Simulation summary

At the r2SCAN+rVV10 level, hexagonal LiEuAs [P-6m2] shows a shear modulus of 37.9 GPa and an elastic modulus (E) of 89 GPa.
According to r2SCAN+rVV10, orthorhombic La2AgInSe3S2 [Cmc2_1] has a shear modulus of 21 GPa and an elastic modulus (E) of 58 GPa.
According to DFT-PBE, B19 WIr has a shear modulus of 187 GPa and an elastic modulus (E) of 472 GPa.
According to r2SCAN+rVV10, monoclinic HoScO2Cl2 [P2_1/m] has a shear modulus of 31.3 GPa and an elastic modulus (E) of 76.8 GPa.
According to DFT-r2SCAN, orthorhombic NbVNi2B2 [Pmn2_1] has a shear modulus of 171 GPa and an elastic modulus (E) of 425 GPa.
According to DFT-r2SCAN, tetragonal Ti2Pd2In [P4/mbm] has a shear modulus of 41.6 GPa and an elastic modulus (E) of 114 GPa.
At the DFT-r2SCAN level, tetragonal Nd3Ru4Os2P6 [I4/mmm] shows a shear modulus of 67 GPa and an elastic modulus (E) of 165 GPa.
At the DFT-r2SCAN level, TlF3 [Fd-3m] shows a shear modulus of 14 GPa and an elastic modulus (E) of 36 GPa.
At the r2SCAN+rVV10 level, tetragonal Ag2HgSnTe4 [I-4] shows a shear modulus of 13 GPa and an elastic modulus (E) of 35 GPa.
According to DFT-r2SCAN, full-Heusler Fe2TiGe [Fm-3m] has a shear modulus of 149 GPa and an elastic modulus (E) of 369 GPa.
At the DFT-r2SCAN level, orthorhombic AgTaB2O6 [Pmn2_1] shows a shear modulus of 26.6 GPa and an elastic modulus (E) of 66 GPa.
At the DFT-r2SCAN level, orthorhombic YNiGe2 [Cmcm] shows a shear modulus of 44 GPa and an elastic modulus (E) of 117 GPa.
According to r2SCAN+rVV10, monoclinic BaH2BO3(OH) [P2_1] has a shear modulus of 39 GPa and an elastic modulus (E) of 96 GPa.
According to DFT-r2SCAN, tetragonal AcGa2Si2 [I4/mmm] has a shear modulus of 20 GPa and an elastic modulus (E) of 54 GPa.
According to DFT-r2SCAN, triclinic Ba3GeSi2O9 [P1] has a shear modulus of 29 GPa and an elastic modulus (E) of 76 GPa.
According to DFT-PBE, cubic WMn2 [Fd-3m] has a shear modulus of 125 GPa and an elastic modulus (E) of 329 GPa.
According to DFT-r2SCAN, TaGeAs [I4mm] has a shear modulus of 104.5 GPa and an elastic modulus (E) of 256 GPa.
According to DFT-PBE, rhombohedral Lu2S3 [R-3c] has a shear modulus of 31.2 GPa and an elastic modulus (E) of 82 GPa.
At the r2SCAN+rVV10 level, rhombohedral CdInGaS4 [R3m] shows a shear modulus of 17 GPa and an elastic modulus (E) of 44 GPa.
At the DFT-PBE level, rammelsbergite (NiAs2) [Pnnm] shows a shear modulus of 53 GPa and an elastic modulus (E) of 139 GPa.
According to DFT-r2SCAN, tetragonal NaAlGe [P4/nmm] has a shear modulus of 27 GPa and an elastic modulus (E) of 66 GPa.
According to DFT-r2SCAN, orthorhombic WCrPt2 [Pmm2] has a shear modulus of 106 GPa and an elastic modulus (E) of 279 GPa.
At the r2SCAN+rVV10 level, orthorhombic LaTaO4 shows a shear modulus of 73.2 GPa and an elastic modulus (E) of 188 GPa.
At the DFT-PBE level, monoclinic Y2Cu5Be12 [Cm] shows a shear modulus of 79 GPa and an elastic modulus (E) of 192 GPa.
At the DFT-PBE level, monoclinic LaCo3NiB4 [P2] shows a shear modulus of 93.6 GPa and an elastic modulus (E) of 243 GPa.
According to r2SCAN+rVV10, tetragonal Rb2HgGeTe4 [I-42m] has a shear modulus of 11 GPa and an elastic modulus (E) of 27 GPa.
According to DFT-r2SCAN, Ti3ZnN [Pm-3m] has a shear modulus of 99 GPa and an elastic modulus (E) of 250 GPa.
According to r2SCAN+rVV10, orthorhombic BaHgSe2 [Pnnm] has a shear modulus of 7 GPa and an elastic modulus (E) of 19 GPa.
At the DFT-r2SCAN level, PdAu2Bi3 [R-3m] shows a shear modulus of 16 GPa and an elastic modulus (E) of 45 GPa.
According to DFT-r2SCAN, LaB3O6 [P21] has a shear modulus of 118 GPa and an elastic modulus (E) of 284 GPa.
At the DFT-PBE level, tetragonal Y3V2N6 [I4/mmm] shows a shear modulus of 92 GPa and an elastic modulus (E) of 235 GPa.
At the DFT-PBE level, tetragonal CeCo2Si2 [I4/mmm] shows a shear modulus of 85 GPa and an elastic modulus (E) of 212 GPa.